Calculated properties

Q: What does MACE-MPA-0 (machine-learned potential) give for Sr3CaS2O2 (P4/mmm)?
A: The bulk modulus K is 59 GPa.

Q: What does PBEsol give for Cr5Cu (No. 65)?
A: The bulk modulus K is 259 GPa.

Q: What does PBEsol give for FrLi3S2 (No. 164)?
A: The bulk modulus K is 8 GPa.

Task: estimate the PET-MAD-S 1.6 (machine-learned potential) result for La2Pt4ZnAg3 (No. 21).
Answer: bulk modulus K 109 GPa

Task: estimate the PBEsol result for TlHGeF6 (P1).
Answer: bulk modulus K 12 GPa

Task: estimate the LDA+SOC result for NaLiTa2S4 (No. 164).
Answer: bulk modulus K 95 GPa

Q: What does PET-OMAD-S (machine-learned potential) give for Cu2AlTlSe4 (No. 82)?
A: The bulk modulus K is 62 GPa.

Q: What does PBEsol give for SnHgS2 (No. 160)?
A: The bulk modulus K is 42 GPa.

Q: What does PBEsol give for ScHfTi2N4 (No. 10)?
A: The bulk modulus K is 269 GPa.

Task: estimate the PET-OMat-S (machine-learned potential) result for MgHgZn2S4 (No. 160).
Answer: bulk modulus K 59 GPa

Q: What does PBEsol give for LaNbSi3 (No. 194)?
A: The bulk modulus K is 124 GPa.

Q: What does MACE-MPA-0 (machine-learned potential) give for Sn5Ge2Pb3 (No. 44)?
A: The bulk modulus K is 33 GPa.